Simulation summary

amorphous In-Ga-Zn oxide (In:Ga:Zn = 5:1:3), O atom (bonded to 1 In, 1 Ga and 2 Zn; 2.79 Å from the defect) at an O vacancy (charge 0; the missing O was bonded to 2 In and 2 Zn; nearest metals Zn at 1.5 Å, In at 1.9 Å, In at 2.0 Å, Zn at 2.9 Å and Zn at 3.5 Å) by DFT (r2SCAN) (remark: such values missed their lab check; a learned potential made the glass; the structure isn't a minimum in HSE06) -> ¹⁷O quadrupole coupling constant (C_Q) 2.58 MHz, EFG asymmetry parameter η 0.80
H3PO4 attack on an Al(OH)2(H2O)-PH2 cluster representing AlP with Al–P bond rupture in aqueous medium, 3 further explicit waters, etchant at 1 mol/L, a path on which the metal first binds the new group by LC-ωPBE-D3(BJ)/SMD//B3LYP-D4 (remark: this method missed its lab check; the change with temperature is unreliable; the metal has fewer neighbors than in many solids, so may react far more easily than its film; the metal may hold too few waters; ωB97M-V's barriers on metals are below measured ones) -> log10 k (Eyring, per bond, k in s⁻¹, 80 °C, 1 M etchant) 9.7, log10 k (Eyring, per bond, k in s⁻¹, 160 °C, 1 M etchant) 9.5
amorphous indium gallium zinc oxide with an atomic ratio of In:Ga:Zn = 3:2:1, O atom (neighbours In at 2.13 Å (which has 5 O), In at 2.16 Å (6 O), In at 2.21 Å (6 O), In at 2.35 Å (5 O)), defect-free, quenched sample 4 by r2SCAN ΔSCF (remark: not checked against measurements; a learned potential made the glass) -> O 1s binding energy relative to the average for oxygen in the defect-free film -0.31 eV
Ti3AlC–monoclinic HfO2–Ti3AlC junction with all three layers (001)-oriented, Hf atom (bonded to 4 O at 1.96 to 2.34 Å, 1 Al at 3.05 Å and 1 La at 3.33 Å; bonded to the added La; 2.8 Å into the monoclinic HfO2(001) from the electrode's outer plane) at La on Ti's site (0.5 Å outside the electrode's outer plane) in a stack by r2SCAN ΔSCF (remark: atoms' shifts narrowly missed their lab check; one small model of the interface; atoms move off their sites; the stack's own moments are left out; without the defect, a final state screened by an electron from the metal, up to 1 eV under the poorly screened one; a final state screened by an electron from the metal, up to 1 eV under the poorly screened one; the frozen core made Hf's shifts 21% too large in test molecules) -> Hf 4f binding energy shift with respect to the same atom without the defect -0.31 eV
4H-SiC (P6_3mc), interstitial F atom paired with a vanadium substitutional on Si, in its lowest form at each charge by hybrid DFT (HSE06) (remark: not checked against measurements) -> change in defect formation energy at -1.5% volumetric strain under hydrostatic deformation, charge state 0 227 meV, change in defect formation energy at +1.5% volumetric strain under hydrostatic deformation, charge state 0 -219 meV, formation energy at -2% (001) biaxial strain relative to the unstrained crystal, q = 0 551 meV, formation energy at +2% (001) biaxial strain relative to the unstrained crystal, q = 0 -566 meV, E_form(ε = -1%) − E_form(ε = 0), uniaxial σ ∥ [100], q = 0, lowest-energy orientation 98 meV, E_form(ε = +1%) − E_form(ε = 0), uniaxial σ ∥ [100], q = 0, lowest-energy orientation -118 meV
the reaction CF2C(O)CC(CF)O* → CC(O)CC(CF2)O* + F* on Al/Cu-terminated η2-CuAl(001) (axes b < c < a) by r2SCAN+rVV10//rev-vdW-DF2 (remark: not checked against measurements) -> reaction energy with each species adsorbed separately -2.47 eV
tetragonal (P42/nmc) ZrO2 with Ga on 12.5% of the cation sites and compensating vacancies on 3.12% of the O sites, clamped to the polar phase's (111) plane at -2% biaxial strain, in its own lowest orientation, one quasi-random Zr28Ga4O62 cell by HSE06 on r2SCAN+rVV10 geometries (remark: the same calculation in r2SCAN+rVV10 missed its lab check; the monoclinic phase is strongly distorted; the tetragonal cell is distorted, and is tetragonal only on average) -> E − E(monoclinic film) -29.5 meV per formula unit
BN (F-43m), N_B, net spin 1 μB at charge -1 and 0 μB at charge -2, in a metastable form at charge -1 by DFT (r2SCAN) (remark: this method missed its lab check) -> charge-state transition level (1−/2−) referenced to the VBM 4.19 eV, charge-state transition level (1−/2−) under the CBM 0.80 eV